Calculated properties

At the transition-state theory on r2SCAN+rVV10 level, diethylzinc adsorbed on amorphous HfO₂ with 6.7 OH/nm² (surface cell area 1.19 nm², p = 10 Pa) (remark: not checked against measurements; one patch of a glass that a learned potential made) shows a log10 of the fractional coverage of physisorbed or chemisorbed intact molecules in equilibrium with the gas at 250 °C, not counting reactions of -3.5. At the transition-state theory on r2SCAN+rVV10 level, the reaction MoOF4 → MoF4* + O* on distorted bare cubic TaN(100) surface (surface cell area 1.54 nm², p = 10 Pa) (remark: this method missed its lab check on sticking probabilities; a lower path may exist; a structure isn't fully relaxed; the ideal slab's distortion is peculiar to this cell) shows an Arrhenius activation energy at 250 °C, relative to the adsorbed state of 1.30 eV, a log10 of the pre-exponential factor for the reaction from the adsorbed state in s⁻¹ at 250 °C of 13.5, a base-10 logarithm of the unimolecular rate constant from the adsorbed state in s⁻¹ at 250 °C of 0.9 and a log10 of the probability of reaction per gas-surface collision at 250 °C of 0.0. At the transition-state theory on optB88-vdW//r2SCAN+rVV10 level, the reaction SiMe2(tBu)(NMe2) → SiMe2(tBu)* + NMe2* (SiMe2(tBu)(NMe2) = (tert-butyl)(dimethylamino)dimethylsilane) on bare W(110) (1.13 nm² cell, gas at 10 Pa) (remark: r2SCAN+rVV10 missed its lab check on sticking probabilities; with estimated vibrations) shows a base-10 logarithm of the unimolecular rate constant from the adsorbed state in s⁻¹ at 250 °C of 2.7. At the HSE06-D3(BJ)//r2SCAN+rVV10 level, RuO4 adsorbed on (0001) facet of hexagonal La₂O₃ bearing 10.0 hydroxyl (OH) groups per square nanometer (in-plane cell area 1.20 nm²) (remark: not checked against measurements; an electron probably moves on adsorption; its electronic state is in doubt; the slab has a lower form; the surface has many forms, and lower ones may exist) shows a non-dissociative adsorption energy (negative if bound) of -0.96 eV. At the RPBE//r2SCAN+rVV10 level, the reaction Co(iPr-amd)2 → C16H33CoN4* + H* (by C-H scission; Co(iPr-amd)2 = bis(N,N'-diisopropylacetamidinato)cobalt) on bare Ru(0001) (1.57 nm² cell) (remark: not checked against measurements) shows an energy of the adsorbed products relative to the separated reactants, with surface annealing of 1.18 eV. At the transition-state theory on HSE06-D3(BJ)//r2SCAN+rVV10 level, the reaction O-H* + Hf(MeCp)2Me2 → O-Hf(MeCp)2Me* + CH4 (Hf(MeCp)2Me2 = dimethylbis(methylcyclopentadienyl)hafnium) on amorphous MoO3 with 4.1 OH per nm² (a model of molybdenum's native oxide) (1.46 nm² cell, gas at 10 Pa) (remark: r2SCAN+rVV10 missed its lab check on sticking probabilities; from a constrained structure, not a true saddle; one patch of a glass that a learned potential made; with estimated vibrations) shows an Arrhenius activation energy at 250 °C, relative to the adsorbed state of 0.70 eV, a base-10 logarithm of the unimolecular rate constant from the adsorbed state in s⁻¹ at 250 °C of 5.3 and a log10 of the probability of reaction per gas-surface collision at 250 °C of -4.3. At the transition-state theory on r2SCAN+rVV10 level, tricarbonyl(trimethylenemethane)ruthenium adsorbed on a full inhibitor layer of (dimethylamino)dimethyl(3,3,3-trifluoropropyl)silane (bound by SiMe2(C2H4CF3)(NMe2) + H* → SiC5H10F3* + C2H7N; 2.1 per nm²) on amorphous SiO₂ with 4.1 OH/nm² (surface cell area 1.45 nm², p = 10 Pa) (remark: not checked against measurements; one patch of a glass that a learned potential made; the slab has a lower form; with estimated vibrations) shows a log10 of the fractional coverage of physisorbed or chemisorbed intact molecules in equilibrium with the gas at 250 °C, not counting reactions of -8.3. At the rev-vdW-DF2//r2SCAN+rVV10 level, the reaction RuO4 → RuO3* + O* at a full inhibitor layer of octylphosphonic acid (bound by OctPO3H2 → PC8H18O3* + ½ H2; 5.0 per nm²) on clean TiN(100) (in-plane cell area 1.78 nm²) (remark: not checked against measurements; its electronic state is in doubt; other bonds change too) shows an energy change of reaction from isolated reactants to adsorbed products of -2.06 eV.